Simulation summary

Task: estimate the G₀W₀@r2SCAN result for the niobium sulfide Nb3S4 [P6_3/m, #176].
Answer: narrowing of the bands at the Fermi level by G0W0 from r2SCAN -2 %, occupied bandwidth by G0W0 from r2SCAN 7.66 eV and quasiparticle weight Z at the Fermi level by G0W0 from r2SCAN 0.67

Task: estimate the r2SCAN+rVV10 result for the potassium lithium cobalt hydride K2LiCoH6 [Fm-3m, #225].
Answer: density 2.28 g/cm³, energy above competing phases 76 meV/atom and cohesive energy 2.56 eV/atom

Task: estimate the DD-r2SCANH result for Mg2OS [Pmmn, #59].
Answer: calculated band gap 5.42 eV

Q: What does Eliashberg theory (on r2SCAN's linear response, with PBEsol's spin-orbit correction) give for Sn4AsSe3 [Pm-3m] (spin-orbit: if heavy)?
A: The coherence length without defects in r2SCAN, with any correction for spin-orbit coupling is 32 nm, the spread of the superconducting gap over the Fermi surface in r2SCAN, with any correction for spin-orbit coupling is 37 % and the product of λ and the phonons' mean square energy in r2SCAN, with any correction for spin-orbit coupling is 109 meV².

Q: What does r2SCAN give for AlGe2As(1 0 0) surface [Pmm2, #25]?
A: The surface energy is 1.15 J/m².

Q: What does r2SCAN+rVV10 give for ScAlCO [R-3m]?
A: The density is 3.59 g/cm³, the energy above competing phases is 15 meV/atom and the cohesive energy is 6.58 eV/atom.

Task: estimate the PBEsol result for V3Cr3GeSi [Ia-3].
Answer: shear modulus 141 GPa and Young's modulus 352 GPa

Q: What does r2SCAN give for the Sc-Mn-Co-Al compound ScMnCo4Al2 [I4_1/amd, #141]?
A: The bulk modulus is 149 GPa.

Task: estimate the r2SCAN+rVV10 result for the gallium arsenide GaAs3 [R3m, #160].
Answer: bulk modulus 45 GPa

Q: What does r2SCAN+rVV10 give for the lithium aluminum germanide LiAlGe6 [P-1, #2]?
A: The net magnetic moment is 0.00 μB per atom.

Q: What does Boltzmann equation in r2SCAN+U give for the magnesium nickel oxide Mg2Ni3O8 [C2/m, #12]?
A: The share of the lattice thermal conductivity that is tunnelling between modes at 300 K by the Boltzmann equation in r2SCAN+U is 1.38 %, the ratio of the best direction's lattice thermal conductivity to the worst's at 300 K by the Boltzmann equation in r2SCAN+U is 1.92, the lattice thermal conductivity in its worst direction at 300 K by the Boltzmann equation in r2SCAN+U is 15.69 W/(m K), the mean width of the phonons, as a share of their frequency, at 300 K by the Boltzmann equation in r2SCAN+U is 0.77 % and the mean lattice thermal conductivity at 300 K by the Boltzmann equation in r2SCAN+U is 25.15 W/(m K).

Q: What does r2SCAN give for MgBeBN [P-3m1, #164]?
A: The shear modulus is 135 GPa and the Young's modulus is 323 GPa.

Q: What does r2SCANh give for CuGe2N3 [Cmc2_1, #36]?
A: The volume is 11.2 Å³ per atom.

Task: estimate the r2SCAN result for the thorium ruthenium boride ThRu3B [Pm-3m, #221].
Answer: formation energy -0.51 eV per atom

Task: estimate the r2SCAN result for the Fe-Rh-Be-Al compound FeRh3Be16Al4 [P-43m, #215].
Answer: phonon-limited resistivity at 300 K along the best direction in r2SCAN 24.17 μΩ cm, ratio of the highest to the lowest resistivity by direction in r2SCAN 1.00, phonon-limited resistivity at 77 K by Ziman's formula in r2SCAN 1.03 μΩ cm, rise of the phonon-limited resistivity with temperature at 300 K 0.534 % per K, Drude lifetime of the electrons at 300 K in r2SCAN 27.7 fs and plasma energy in r2SCAN 2.70 eV

Q: What does r2SCAN+U give for Mg4VO5 [R-3m] (temperature: 300)?
A: The share of the heat-carrying phonons' scattering that is by four-phonon collisions at 300 K by the Boltzmann equation in r2SCAN+U is 8.2 %, the free path beyond which half of the heat is carried at 300 K by the Boltzmann equation in r2SCAN+U is 25.3 nm and the rise in the lattice thermal conductivity in r2SCAN+U at 300 K with one isotope of each element is 9.3 %.

Q: What does r2SCAN give for the titanium chromium iron silicide Ti6CrFe14Si7 [R-3, #148]?
A: The largest atomic moment is 2.06 μB, the magnetisation is 0.00 T and the lead of parallel spins over the best other order is -6 meV per magnetic atom.

Q: What does r2SCAN+rVV10 give for the thallium gallium telluride TlGa5Te8 [I-4m2, #119]?
A: The density is 5.84 g/cm³, the energy above competing phases is 42 meV/atom and the cohesive energy is 3.02 eV/atom.

Q: What does HSE06 give for the copper hafnium telluride Cu2HfTe3 [C2/m, #12]?
A: The calculated band gap is 0.47 eV.

Task: estimate the HSE06+D3 result for the magnesium cadmium chloride Mg2CdCl6 [C2/m, #12].
Answer: formation energy -1.85 eV per atom

Q: What does PBEsol, with the gap widened to HSE06's give for the yttrium gold sulfide YAuS2 [R-3m, #166] (carriers: holes)?
A: The electronic permittivity with the gap widened to HSE06's is 5.3 and the static permittivity with the gap widened to HSE06's is 10.3.

Q: What does rev-vdW-DF2 give for BaMg(O2)2 [P4/mmm]?
A: The density is 4.41 g/cm³ and the energy above competing phases is 286 meV/atom.

Q: What does r2SCAN give for Al7O3(PO4)5 [P1]?
A: The volume is 14.9 Å³ per atom.

Task: estimate the r2SCAN result for the lithium aluminum oxide Li9Al10O19 [R3, #146].
Answer: volume 8.3 Å³ per atom

Q: What does r2SCAN+rVV10, from the optical spectrum give for LiMgPtAuSb2 [Pmm2]?
A: The plasma energy of the free electrons is 5.51 eV.

Task: estimate the r2SCAN's bands fitted to HSE06's (with spin-orbit coupling) result for the mercury tin sulfide HgSnS [P2_1/m, #11].
Answer: band gap of the bands used, in HSE06 with spin-orbit coupling, negative for an overlap -0.13 eV

Task: estimate the r2SCAN result for MgScTi6N8 [Fm-3m].
Answer: redness a* less yellowness b* 22

Task: estimate the r2SCAN result for MnVO3-II.
Answer: formation energy -2.35 eV per atom

Q: What does r2SCAN give for the magnesium lead nitride Mg2PbN [Cmcm, #63]?
A: The spin polarisation of the current, negative for the minority spin is 0.00 %, the lowest plasma frequency of any direction is 1.26 eV, the highest plasma frequency of any direction is 5.73 eV, the resistivity times mean free path is 23.0 10⁻¹⁶ Ω m², the resistivity times mean free path, along the best axis is 13.7 10⁻¹⁶ Ω m² and the resistivity times mean free path, along the worst axis is 270.0 10⁻¹⁶ Ω m².

Q: What does r2SCAN+rVV10 give for the Ti-Ta compound TiTa2 [P-3m1, #164]?
A: The bulk modulus is 168 GPa.

Task: estimate the r2SCAN, from the Fermi surface result for AuCu3-type ScGa3.
Answer: mean plasma frequency 7.16 eV

Task: estimate the r2SCAN result for w-BAs (temperature: 300, carriers: holes, doping: 19).
Answer: share of polar phonons in the pure crystal's scattering of holes at 300 K 13 %, rate at which polar phonons scatter holes in the pure crystal at 300 K 0.1 per ps, holes' deformation potential 3.3 eV, electronic permittivity, as AMSET was given it 9.1 and static permittivity, as AMSET was given it 9.2